{"formula": "P63/mmc Lu(0001) on 4H SiC(0001)B, fit 2", "xc": "r²SCAN+rVV10", "shortest distance across the interface [Å]": 2.32, "interface dipole potential [eV]": -0.677}
{"formula": "ruthenium dioxide (110) on top of tetragonal lead titanate (100)", "xc": "r²SCAN+rVV10", "shortest distance across the interface [Å]": 1.85, "interface dipole potential [eV]": 0.628}
{"formula": "hafnium nitride (100) on top of aluminum nitride (10-10)", "xc": "r²SCAN+rVV10", "shortest distance across the interface [Å]": 2.29, "interface dipole potential [eV]": -1.28}
{"formula": "ruthenium aluminide (110) on top of aluminum nitride (11-20), lattice match 2", "xc": "r²SCAN+rVV10", "shortest distance across the interface [Å]": 1.92, "interface dipole potential [eV]": 0.550}
{"formula": "platinum (100) on top of tantalum oxynitride (111)", "xc": "r²SCAN+rVV10", "shortest distance across the interface [Å]": 2.02, "interface dipole potential [eV]": 0.615}
{"formula": "actinium (110) on top of boron arsenide (110), lattice match 3", "xc": "r²SCAN+rVV10", "shortest distance across the interface [Å]": 2.60, "interface dipole potential [eV]": -2.21}
{"formula": "Gd2BiO2 (101) on top of In4Sn3O12 (001)", "xc": "r²SCAN+rVV10", "shortest distance across the interface [Å]": 2.07, "interface dipole potential [eV]": -2.90}
{"formula": "Pm-3m ZrRu(110) on Pm-3m SrTiO3(110)", "xc": "r²SCAN+rVV10", "shortest distance across the interface [Å]": 2.08, "interface dipole potential [eV]": 0.412}
{"formula": "zirconium digermanide (021) on top of Ag2BaS2 (0001)", "xc": "r²SCAN+rVV10", "shortest distance across the interface [Å]": 2.50, "interface dipole potential [eV]": 0.221}
{"formula": "P63/mmc AuSn(10-11) on Fm-3m SrS(100)", "xc": "r²SCAN+rVV10", "shortest distance across the interface [Å]": 2.51, "interface dipole potential [eV]": 1.41}
{"formula": "Pm-3m FeRh(111) on P63/mmc InSe(0001)", "xc": "r²SCAN+rVV10", "shortest distance across the interface [Å]": 2.45, "interface dipole potential [eV]": 0.269}
{"formula": "LuMg (100) on top of calcium sulfide (100)", "xc": "r²SCAN+rVV10", "shortest distance across the interface [Å]": 2.72, "interface dipole potential [eV]": 0.979}